First-principles data

## otherwise clean GaN(10-10), band of the bend of GaH bonded to three N (mixed with the skeletal bend at NH bonded to three Ga; one mode per cell) at the reacting site before the step H* + H* → H2(g) (at two bonded surface atoms (Ga-H and N-H)), cell area 1.3 nm²
r2SCAN+rVV10 results
remark: not checked against measurements
surface-normal component of the infrared intensity per cell: 5.8 km/mol